compound & space group & theory & remark & wavenumber of the lowest-lying optical phonon at the Brillouin zone centre (negative if imaginary) [cm-1] \\
\hline
Ca$_{3}$ZnAl$_{3}$Ge$_{2}$ & P$\bar{6}$2m & DFT-PBEsol & - & 113.3 \\
Ti$_{3}$IrCo$_{2}$ & P$\bar{3}$m1 & SevenNet-0 (machine-learned potential) & - & -58.39 \\
CsScCdBr$_{6}$ & P312 & PET-MAD-S 1.6 (machine-learned potential) & - & 32.76 \\
Sc$_{6}$ZnAl$_{5}$ & Cmmm & DFT-PBEsol & - & 54.03 \\
Pt$_{3}$Cu$_{4}$ & I4/mmm & DFT-PBEsol & - & 61.73 \\
Zr$_{6}$C$_{3}$O$_{2}$ & C2/m & DFT-PBEsol & - & 181.6 \\
TiNbCAs & P-6m2 & DFT-PBEsol & - & 130.9 \\
Pd$_{2}$Ni & I4/mmm & MEAM (force field) & - & 118.5 \\
LiGaPb$_{2}$O$_{6}$ & P$\bar{3}$1m & MACE-MPA-0 (machine-learned potential) & - & 38.75 \\
Y$_{8}$Ti & I4/mmm & PET-MAD-S 1.6 (machine-learned potential) & - & 75.39 \\
BaAgZn2 & R3m & PET-OMAD-S (machine-learned potential) & - & 47.99 \\
Fe$_{3}$B$_{2}$ & P4/mbm & DFT-PBEsol & - & 149.6 \\
CdHgZn3Se5 & Imm2 & DFT-PBEsol & - & 25.62 \\
FePd$_{2}$Cu & P4/mmm & DFT-PBEsol & - & 110.6 \\
Na$_{2}$ScO$_{6}$I & R$\bar{3}$ & DFT-PBEsol & - & 71.58 \\
BaMnN3 & Cmcm & MACE-MPA-0 (machine-learned potential) & - & 66.33 \\
CsRbHOCl & Cm & MACE-MPA-0 (machine-learned potential) & doubtful & 40.15 \\
NiCo$_{2}$Ge$_{2}$ & P$\bar{6}$m2 & MACE-MPA-0 (machine-learned potential) & not the ground state & 69.71 \\
InGa4AlSb6 & Cm & DFT-PBEsol & - & 35.35 \\
Y$_{7}$Pd$_{2}$Se$_{2}$ & Imm2 & MACE-MPA-0 (machine-learned potential) & - & 59.39 \\
Co5Pd & P-3m1 & MEAM (force field) & - & 74.39 \\
YScSi & I4/mmm & DFT-PBEsol & - & 111.2 \\
SrCa$_{2}$Ga$_{2}$ & P4/mbm & DFT-PBEsol & - & 59.34 \\
NbW$_{3}$Mo$_{2}$ & Imma & SevenNet-l3i5 (machine-learned potential) & - & 101.9 \\
BaCaCdAsBi & Cmc21 & PET-OMAD-S (machine-learned potential) & - & 40.57 \\
CdZn4S2Se3 & Imm2 & Stillinger-Weber (force field) & - & 62.87 \\
Pt$_{8}$Ag & P$\bar{3}$1m & EAM (force field) & - & 63.51 \\
La$_{3}$P$_{2}$S & P$\bar{3}$m1 & DFT-PBEsol & - & 85.26 \\
Pt$_{4}$Ni$_{3}$Ga & I4/mmm & DFT-r2SCAN & doubtful & -127.3 \\
Sc$_{5}$Ir$_{4}$Ga & P4/mmm & PET-OMAD-S (machine-learned potential) & - & 54.97 \\
La$_{2}$BiS & R$\bar{3}$m & PET-OMat-S (machine-learned potential) & - & 90.05 \\
Ta$_{2}$Mo$_{5}$ & R$\bar{3}$m & MACE-MPA-0 (machine-learned potential) & - & 140.3 \\